| formula | space group | case | functional | remark | result |
|---|---|---|---|---|---|
| Ti2S3 | R-3m | - | rVV10 | doubtful: it relaxed to a cell whose proportions differ from the given one's by over 8% | density of states within about 0.2 eV of the Fermi level 0.579 states/eV per atom |
| trigonal Hf3C2N | #164 | under +5.4% shear between [0001] and [1-100] | vdW-DF-C09 | - | density of states within about 0.2 eV of the Fermi level 0.160 states/eV per atom; energy relative to the unstrained cell 23.80 meV/atom; shear stress 11.80 GPa |